Computed values

crystal & system & theory & remark & result \\
\hline
V_O near the a-HfO₂/a-Al₂O₃ interface & 0.1 Å into the amorphous Al2O3 from interface 1, total charge 0, reaction: the O vacancy + H2 → 2 H on its cations & r²SCAN & one path at one site in one model; not checked against measurements & formation energy of the initial state from the neutral site and gas-phase H₂ -0.29 eV; relative energy of the final state (zero: separated neutral site and H₂ gas molecule) -1.48 eV \\
oxygen vacancy near the interface between amorphous Al₂O₃ and ZnO(112̄0) & 0.5 Å into the ZnO from interface 1, total charge 0, reaction: the O vacancy + H2 → 2 H on its cations & r²SCAN & one path at one site in one model; the H2 is bound to the site; not checked against measurements & formation energy of the initial state from the neutral site and gas-phase H₂ 0.58 eV; apparent activation energy relative to the separated neutral site and gas-phase H₂ 1.29 eV; relative energy of the final state (zero: separated neutral site and H₂ gas molecule) -0.11 eV \\
V_O near the a-ZrO₂/a-SiO₂ interface & 1.2 Å into the amorphous ZrO2 from interface 1, total charge 0, reaction: the O vacancy + H2 → 2 H on its cations & RPBE & one path at one site in one model; the bonds that change differ from those named; the H2 is bound to the site; may include a change elsewhere in the stack; not checked against measurements & formation energy of the initial state from the neutral site and gas-phase H₂ 0.71 eV; apparent activation energy relative to the separated neutral site and gas-phase H₂ 0.86 eV; relative energy of the final state (zero: separated neutral site and H₂ gas molecule) -0.70 eV \\
a regular Al-O bond near the interface of Al2O3 on Ge(001) & 0.9 Å into the amorphous Al2O3 from interface 1, the upper (001) face of Ge against Al2O3, total charge 0, reaction: Al-O + H2 → Al-H + H-O & r²SCAN+rVV10 & one path at one site in one model; not checked against measurements & formation energy of the initial state from the neutral site and gas-phase H₂ -0.07 eV; apparent activation energy relative to the separated neutral site and gas-phase H₂ 2.23 eV \\